Simulation summary

Compound	Case	Theory	Remark	Quadrupole coupling C_Q of ¹⁷O [MHz]	Field-gradient asymmetry η
a-InGaO (In:Ga = 2:1)	O atom (bonded to 3 In and 1 Ga at 1.97 to 2.31 Å), non-defective cell, melt-quench realization 5	r²SCAN	such values missed their lab check; a learned potential made the glass	3.67	0.36